[PBEsol] Fe3Pt3Sb2As (space group P-6, hexagonal): DOS within ~0.2 eV of EF = 0.845 states/eV per atom, spin polarisation in the vicinity of the Fermi level = -44.12 %, largest single-site spin moment (m_max) = 2.670 μB
[GFN1-xTB (tight binding)] boron phosphide (BP) (space group P63/mmc, hexagonal) (remark: doubtful: it relaxed to a cell whose proportions differ from the given one's by over 8%): DOS within ~0.2 eV of EF = 0.459 states/eV per atom, average Fermi velocity = 8.634 10⁵ m/s, ΔE relative to the ZB phase = 1081 meV per atom
[HSEsol] YZrNb2Ge2 (space group P4mm, tetragonal): DOS within ~0.2 eV of EF = 0.525 states/eV per atom
[r2SCAN+rVV10] CuRh4Ti5 (space group P4/mmm) (remark: doubtful): DOS within ~0.2 eV of EF = 1.056 states/eV per atom
[HSE12s] La3N2S (space group P-3m1): DOS within ~0.2 eV of EF = 0.203 states/eV per atom
[r2SCAN+SOC] Y4Ge2N (space group I4/mmm, tetragonal): DOS within ~0.2 eV of EF = 0.697 states/eV per atom
[r2SCAN+D3(BJ)-ATM] AgZrZnSn (space group Pmmm): DOS within ~0.2 eV of EF = 0.317 states/eV per atom, average Fermi velocity = 6.862 10⁵ m/s
[HSE06] Cu2Ge (space group Fm-3m, cubic): DOS within ~0.2 eV of EF = 0.318 states/eV per atom, average Fermi velocity = 12.43 10⁵ m/s
[r²SCAN] ZnCuAl (space group Ama2, orthorhombic): DOS within ~0.2 eV of EF = 0.128 states/eV per atom, free-carrier plasma energy averaged over all directions = 4.756 eV, orientation-averaged ρλ product = 20.62 10⁻¹⁶ Ω m²
[LDA] BaZn2GeAl (space group I4mm, tetragonal), on the lattice of BaZn2GeSi: DOS within ~0.2 eV of EF = 0.341 states/eV per atom
[LAK] ScHf5 (space group P-62m): DOS within ~0.2 eV of EF = 0.588 states/eV per atom
[LDA+SOC] CaYS2 (space group P63/mmc, hexagonal): DOS within ~0.2 eV of EF = 0.355 states/eV per atom